DFT results

At the DFT-r2SCAN level, ErRhSn (space group P-62m) (remark: 4f levels left out) shows a calculated SOC-corrected band gap of 0.00 eV. According to DFT-r2SCAN, SrLaSn (space group P63/mmc, hexagonal) has a calculated SOC-corrected band gap of 0.00 eV.